compound, system, theory, remark, quadrupole coupling C_Q of ⁷¹Ga [MHz], field-gradient asymmetry η
"InGaZnO4 (amorphous, low density, 4.75 g/cm³)", "Ga atom (neighbours O at 1.79, 1.85, 1.86 and 1.94 Å; nearest metal Zn at 2.76 Å; 1.73 Å from the defect) at an O vacancy (charge +2; the missing O was bonded to 2 In and 1 Ga; nearest metals Ga at 1.7 Å, In at 2.5 Å, In at 2.7 Å, Zn at 3.1 Å and In at 3.4 Å)", LAK on r2SCAN geometries, such values missed their lab check; a learned potential made the glass, 24.6, 0.46